Calculated properties

rev-vdW-DF2//r2SCAN+rVV10 run on hydroxylated monoclinic ZrO2(001), with 7.5 bridging OH per nm², after adsorbing 1.9 HF per nm², reaction HF(g) → HF(surface, split or whole), 1.07 nm² cell (remark: not checked against measurements) finished: coverage-averaged reaction energy, 0 → this coverage = -1.41 eV, mean energy change of the reaction on going from 0.9 nm⁻² to this coverage = -1.48 eV
HISS run on an N vacancy with added H near the interface of SiO2 on GaN(1-100), 0.5 Å into the GaN from interface 1 (remark: one site in one model; the passivant doesn't stay bonded at the defect; includes a wider rearrangement of the stack; the same calculation in HSE06 missed its lab check) finished: Et − Ev (-1/-2), GaN = 4.00 eV
r2SCAN+rVV10 run on perovskite CaTiO3 with 1 Ga for Ti and 1 Ta for Ti in 8 formula units, lowest arrangement found, stress-free, space group P1 (remark: not checked against measurements) finished: fractional contribution of oxygen to the valence band edge = 0.94, fractional contribution of titanium to the conduction band edge = 0.95
r2SCAN molecular dynamics run on reconstructed a-Al2O3 surface with OH, further modified with 5.4 HF per nm², recoil ejection of AlF2 from the surface, 10.2 eV recoil of AlF2 as a whole along the outward surface normal, with 2 Al-O and 1 Al-F bonds to the surface and Al 1.29 Å below the highest atom, 1.11 nm² cell, 0 K, single trajectory (remark: may be off, as the trajectory didn't conserve energy well; a learned potential made the glass) finished: potential energy change at 10.3 fs = 1.25 eV, potential energy change at 20.8 fs = 2.72 eV, potential energy change at 32.8 fs = 3.72 eV, potential energy change at 47.8 fs = 4.51 eV, potential energy change at 65.8 fs = 5.53 eV, potential energy change at 98.17 fs = 4.66 eV
HISS run on Ga on Hf's site near the interface of amorphous HfO2 on amorphous InGaZnO4, 0.6 Å into the amorphous HfO2 from interface 2, at a site bonded to 8 O (remark: one site in one model; a metastable level in HSE06; involves a charge at which the stack's own anions bond to each other; the same calculation in HSE06 missed its lab check) finished: ε(+1/0) − E_VBM, a-InGaZnO4 = 2.27 eV
HSE06 run on monoclinic HfO2, (S_{O} + Ca_{Hf}) complex, charge +1, spin 1/2, on the O site with 3 Hf at a mean 2.08 Å, about C1 symmetry, nucleus: O with 1 S at 2.09 Å and 3 Hf at 2.15 to 2.20 Å, 2.09 Å from the atom with the most spin (remark: this charge is never the stable one) finished: isotropic part of the ¹⁷O hyperfine tensor = -56.8 MHz, electron–nuclear dipolar coupling constant T for ¹⁷O (A∥ = A_iso + 2T) = -39.7 MHz, ¹⁷O quadrupole coupling constant = -4.44 MHz, EFG asymmetry parameter η = 0.29, integrated spin magnetization in the atom's Voronoi volume = 0.238 electrons, net s-electron spin within the atom's projector augmented-wave sphere = 0.008 electrons
LAK on r2SCAN geometries run on amorphous gallium zinc oxide with an atomic Ga:Zn ratio of 1:2, O atom (bonded to 2 Ga and 1 Zn; 3.82 Å from the defect) at interstitial H (charge +1; as a hydroxyl; nearest metals Ga at 2.4 Å, Zn at 2.5 Å, Zn at 2.5 Å, Zn at 2.7 Å and Zn at 2.7 Å) (remark: such values missed their lab check; a learned potential made the glass; includes a lasting rearrangement of the glass; the sign means little, as η is near 1) finished: ¹⁷O QCC (C_Q) = 3.67 MHz
r²SCAN run on amorphous indium gallium zinc oxide with an atomic ratio of In:Ga:Zn = 1:4:1, Ga atom (bonded to 4 O; 3.95 Å from the defect) at an O vacancy (charge +2; the missing O was bonded to 2 Ga and 1 Zn; nearest metals Ga at 2.3 Å, Zn at 2.4 Å, Ga at 2.6 Å, Ga at 3.5 Å and Ga at 3.6 Å) (remark: not checked against measurements; a learned potential made the glass; without the cell's charged background, about 0.2 eV higher per unit of positive charge; with the core hole its sign may differ) finished: Ga 1s binding energy shift in the initial-state approximation, relative to the Ga mean in the pristine film = -0.14 eV, initial-state Ga 1s core-level binding energy shift relative to the same atom in the defect-free structure = -0.03 eV
HSE06-D3(BJ)//r2SCAN+rVV10 run on amorphous SiO2 with 4.1 OH per nm², etch step (*O)2Si(OH)2 + H2O(g) + H2O(g) → (*O)Si(OH)3 + *OH + H2O(g) (H2O breaking the Si-O back bond, with a second H2O as the proton's relay), at a site where one Si atom starts bonded to O at 1.60, O at 1.63, O at 1.64, O at 1.64 Å, 1.45 nm² cell (remark: r2SCAN+rVV10 missed its lab check on barriers; a higher saddle may lie on the way; one patch of a glass that a learned potential made; one site of one small amorphous model; the surface is metastable, as it has a lower form) finished: reverse barrier from the adsorbed products = 0.82 eV
LDA run on Hf0.5Zr0.5O2:Zn (Pca2₁, 3.12% cation-site substitution, 1.56% of O sites vacant for charge balance), (111) thin film, in-plane biaxial strain 0%, one Zr16Hf15ZnO63 quasirandom supercell, homogeneous ferroelectric switching along the Pbcm path in which O²⁻ penetrates the cation planes (remark: the same calculation in r2SCAN+rVV10 missed its lab check; real films switch at far lower fields) finished: theoretical intrinsic coercivity from the steepest slope of the polarization-reversal path, forward = 16.8 MV/cm, intrinsic coercive field for backward switching, from the steepest slope of the energy path = 16.3 MV/cm
DLPNO-CCSD(T)/CBS//B3LYP-D4 plus ωB97M-V/SMD solvation run on reaction GeH2(GeH3)-GeH3 + OH⁻ (Ge-Ge cleavage, aqueous, Ge cluster model), no additional explicit H2O molecules, 1 mol/L etchant, associative route (remark: this method missed its lab check; with so few waters the separated reactants lie too high, so the etchant seems too reactive) finished: G(reactant complex) − G(separated reactants) at 25 °C = 19.1 kJ/mol, ΔG of TS1 for Ge-O bond formation at 25 °C with respect to the separate reactants = 52.6 kJ/mol, ΔG for forming the first intermediate, an adduct, from the separate reactants at 25 °C = 46.2 kJ/mol, Gibbs free energy ΔG at 25 °C of the second transition state, in which the Ge–Ge bond breaks, referenced to infinitely separated reactants = 80.7 kJ/mol, free energy of intermediate 2, with the bond cleaved and a new group on the centre, relative to the isolated reactants at 25 °C = 30.1 kJ/mol, free energy of the third activated complex (H transfer) relative to the sum of the individual reactant free energies at 25 °C = 72.0 kJ/mol
r2SCAN on HSE06 geometries run on GaAs, (H_{i} + Mg_{Ga}) complex, charge -1, spin 1/2, about Cs symmetry, nucleus: As with 3 Ga at 2.41 to 2.42 Å, 1 H at 2.55 Å and 1 Mg at 2.55 Å, 2.55 Å from the atom with the most spin (remark: this charge is never the stable one; not fully relaxed; the isotropic part lacks core polarization; in a test radical the isotropic part was over 25% off the all-electron value) finished: isotropic part of the ⁷⁵As hyperfine interaction = 152 MHz, ⁷⁵As anisotropic hyperfine constant b (A∥ = a + 2b) = -4.41 MHz
rev-vdW-DF2 run on parallel bilayer of H-WTe2 on SnS2 in AbC BcB stacking, stacking sequence read from the bottom up, capital letters denote anions, lattice-matched by strain (remark: not checked against measurements; rough, as the gap is nearly or fully closed) finished: energy of the valence band top measured from the vacuum level above = -4.994 eV, vacuum-aligned CBM (top-side vacuum reference) = -4.981 eV
HISS run on O vacancy near the interface of the (001) face of monoclinic HfO2 on amorphous SiO2, 2.2 Å into the amorphous SiO2 from interface 1, total charge 0, reaction: among the atoms of Si-Si + HCl, a step that breaks Si-Si and Cl-H and forms Hf-Cl, Hf-O, Si-Cl, Si-O and Si-H (remark: one path at one site in one model; a more direct path may be much lower; HSE06 and r2SCAN have different tops; not checked against measurements) finished: Ea (forward) = 1.07 eV, reverse energy barrier = 3.56 eV
HSE06 on r2SCAN geometries run on amorphous indium gallium zinc oxide with an atomic ratio of In:Ga:Zn = 3:1:2, metal with a share of the trapped electrons at interstitial H (charge -1; with two electrons trapped on metals) (remark: such values missed their lab check, which had only other elements; a learned potential made the glass; most sites may ionize in a larger cell; some sites aren't minima in HSE06; most sites include a lasting rearrangement of the glass; most sites are probably less stable than at charge +1) finished: unsigned ¹¹⁵In QCC (C_Q), avg. of the 8 sites with In–O CN of 5 = 210 MHz
r²SCAN run on N on O's site near the interface of SiO2 on the polar faces of Al0.25Ga0.75N, 1.2 Å into the amorphous SiO2 from interface 2, the N face, (000-1), of Al0.25Ga0.75N against SiO2, at a site bonded to 2 Si (remark: one site in one model; a metastable level in HSE06; the same calculation in HSE06 missed its lab check) finished: Et − Ev (0/-1), Al0.25Ga0.75N = 1.37 eV
CCSD(T)//ωB97X-D3(BJ) run on the gas-phase dissociation TiF4(CO) → TiF3(CO) + F (remark: not checked against measurements) finished: 0 K bond dissociation energy = 5.62 eV
PBEsol ΔSCF on r2SCAN+rVV10 geometries run on (010)-oriented β-Ga2O3 with a hydroxylated surface (terminal OH: 5.8 × 10¹⁴ cm⁻², bridging OH: 5.8 × 10¹⁴ cm⁻²), Ga atom (in C2H6GaO; bonded to O and C, and to 2 O of the surface) of the adsorbed product of the step O-GaEt2* + H2O → O-GaEt(OH)* + C2H6 (earlier: GaEt3 binds at O-H and loses Et as C2H6), adsorbed at a surface density of 0.73 × 10¹⁴ per cm² (remark: its lab check passed, but had no case like this; the product may have lower forms) finished: ΔBE(Ga 2p3/2) vs. the substrate peak = 0.40 eV
HSE06 on r2SCAN geometries run on amorphous indium gallium zinc oxide with an atomic ratio of In:Ga:Zn = 4:1:1, In atom (bonded to 5 O; 3.75 Å from the defect) at an O vacancy (charge 0; the missing O was bonded to 4 In; nearest metals In at 2.0 Å, In at 2.1 Å, In at 2.5 Å, In at 2.7 Å and Ga at 3.4 Å) (remark: such values missed their lab check, which had only other elements; a learned potential made the glass) finished: ¹¹⁵In quadrupolar coupling constant C_Q = -244 MHz
r2SCAN molecular dynamics run on GaN(0001) with three Cl for every four top Ga atoms, recoil ejection of N from the surface, T = 0 K, cell area A = 1.05 nm², E_recoil = 12.44 eV, outward and ⊥ surface, N bound to 4 substrate Ga atoms, height −2.76 Å relative to the topmost atom, single trajectory finished: normal translational energy En of N at time 4.2 fs = 11.04 eV, normal translational energy En of N at time 8.77 fs = 8.83 eV, normal translational energy En of N at time 13.06 fs = 6.79 eV, normal translational energy En of N at time 19.04 fs = 4.75 eV, normal translational energy En of N at time 26.53 fs = 2.61 eV, normal translational energy En of N at time 36.09 fs = 1.40 eV
a mean-field microkinetic model on rev-vdW-DF2 (worse than guessing on published processes) run on AB-type thermal ALD of Rh on Rh(111) (A = [RhCl(CO)2]2, B = O3), doses: 10 Pa for 2 s then 100 Pa for 10 s, with 5 s purges (remark: this model missed its lab check; the model has no sink for the precursor's carbon, so any that stays limits growth; the film may be impure; by-products leave only because the model's crowding weakens their binding; near this end, growth may be false, as it's under a layer whose volatility is assumed) finished: onset temperature of the ALD window in a scan from 50 to 400 °C = 225 °C
optB86b-vdW on r2SCAN geometries run on Ni2Al3 (space group P-3m1), K migration by the vacancy mechanism, on Al's site, paired with a vacancy of Al (remark: not checked against measurements; an upper bound; activation energies built on it missed their lab check) finished: migration barrier within the (001) plane = 3.23 eV, Em (3D), upper bound = 3.92 eV
optB88-vdW//rev-vdW-DF2 run on the reaction SiHCl3* → SiCl3* + H* on Si-terminated NiSi2(111) precovered with 8.7 Cl per nm², 1.15 nm² cell (remark: the same calculation in rev-vdW-DF2 missed its lab check on clean surfaces' barriers; the barrier may be too high, as the path starts above the reactants' lowest state; the surface itself rearranges; the layer rearranges into a higher form than its reference, and a lower one may exist) finished: apparent activation barrier, referenced to the gas-phase reactant = 2.23 eV
PBEsol on r2SCAN geometries run on Ta2N (space group P-31m), iridium diffusion via vacancies, substitutional on the Ta site, paired with a Ta vacancy, chemical potentials limited by the elemental phases or spontaneous vacancy formation, competing compounds neglected (remark: the same calculation in r2SCAN missed its lab check; diffusion in real samples may be far faster) finished: Ea for diffusion, equilibrium cv, Ta-rich = 5.55 eV, Ea for diffusion, equilibrium cv, N-rich = 3.96 eV
HSE06 on r2SCAN geometries run on amorphous indium zinc oxide with an atomic In:Zn ratio of 1:5, Zn atom (bonded to 4 O at 1.92 to 2.17 Å), sample 4, generated by quenching, no defect introduced (remark: such values missed their lab check; a learned potential made the glass) finished: QCC C_Q for Zn-67 = 33.3 MHz
RPBE on r2SCAN+rVV10 geometries run on single Re atom on free-standing monolayer 1H-WSe2 with one Se of the top layer substituted by O (remark: the same calculation in r2SCAN+rVV10 missed its lab check) finished: ETS (through-sheet penetration, free atom = 0) = -0.09 eV, energy at the top of the pass-through path measured from the adatom state on the pristine monolayer = -0.02 eV
HSE06-D3(BJ)//r2SCAN+rVV10 run on alpha-AlF3 (01-12), 6-fold coordinated site, reaction Al(CH3)* + F* + CH4(g) → Al(CH3)2* + HF(g) at a top Al atom (originally bonded to 6 F), surface area of 1.92 nm² per cell (remark: not checked against measurements) finished: reaction energy of ligand uptake = 2.95 eV
HSE06 on r2SCAN geometries run on amorphous indium gallium oxide with an atomic In:Ga ratio of 2:1, O atom (bonded to 4 In at 2.10 to 2.48 Å), sample 5, generated by quenching, no defect introduced (remark: such values missed their lab check; a learned potential made the glass) finished: ¹⁷O QCC (C_Q) = 2.71 MHz
r2SCAN on r2SCAN+rVV10 geometries run on amorphous GeSe, reaction Ge-Se + NH3 → Ge-NH2 + H-Se of one molecule with one Ge-Se bond, at one 2.51 Å bond picked for a low product, with the attacked Ge bonded to 3 Se, and the leaving Se to 2 Ge at an angle of 101° to the bond (remark: barely checked against measurements; a learned potential made the glass; probably about 0.2 eV too low, to judge by coupled cluster on molecules; the attacked bond doesn't fully break) finished: energy of the transition state with respect to the separated reactants (free molecule and glass) = 1.63 eV, activation energy relative to the molecule's lowest-energy state next to the bond = 1.24 eV
ωB97M-V//ωB97X-D3(BJ) run on the reactant complex of the gas-phase silylation NiCl2 + Si2Cl6 → Ni(SiCl3)Cl + SiCl4, triplet (remark: not checked against measurements) finished: ΔH_298 with respect to the isolated reactants = -40.0 kJ/mol
RPBE//rev-vdW-DF2 run on (CH3)3CNH2* → (CH3)3CNH* + H* on Mo(110) already carrying 3.6 × 10¹⁴ N(CH3)2/cm², in-plane cell area 1.12 nm² (remark: the layer rearranges into a higher form than its reference, and a lower one may exist) finished: apparent activation barrier, referenced to the gas-phase reactant = 2.62 eV, coverage-induced shift of the transition-state energy from its clean-surface value, both relative to the gas phase = 2.07 eV
RPBE//r2SCAN+rVV10 run on F-covered monoclinic ZrO2(-111), 18.0 F atoms/nm², reaction Zr(hfac)2* + 2 F* → Zr vacancy + ZrF2(hfac)2(g) at a top Zr atom (originally bonded to 6 F; already out on the surface, 6.4 Å from its lattice site), reconstructed surface, 1.33 nm² cell (remark: not checked against measurements; crowded by its periodic images; the last uptake includes an O atom's return to its site; the surface has many rebuilt forms, and lower ones may exist; the surface is metastable, as it has a lower form) finished: energy cost of releasing the etch product from the surface into the gas phase = 0.00 eV